Q: What does r2SCAN+rVV10 give for a t-HfO$_2$ (110) slab in vacuum (P42/nmc, 6 cation layers) (2 adsorbed HF per face per 26 Å² surface unit cell, indices based on a 3.6 × 3.6 × 5.2 Å unit cell) (remark: not checked against measurements; it may have no barrier to the lower form; only metastable)?
A: The surface stress along the 5.04 Å cell edge (tensile positive) is 0.93 N/m, the surface stress f$_⊥$ (perpendicular to the 5.04 Å cell edge, positive for tension) is 1.56 N/m and the shear surface stress along the 5.04 Å cell edge (absolute value) is 0.00 N/m.

Q: What does r2SCAN+rVV10 give for an unsupported 6-cation-layer (001) slab cleaved from ferroelectric o-Hf$_{0.5}$Zr$_{0.5}$O$_2$ (Pca21) (P along c, Hf and Zr ordered on alternate planes, adsorption of 1 × (F⁻ on the positive side, H⁺ on the negative side) per 26 Å²) (remark: not checked against measurements)?
A: The surface stress along the 5.04 Å cell edge (tensile positive) is 1.64 N/m, the surface stress f$_⊥$ (perpendicular to the 5.04 Å cell edge, positive for tension) is -0.89 N/m and the shear surface stress along the 5.04 Å cell edge (absolute value) is 1.25 N/m.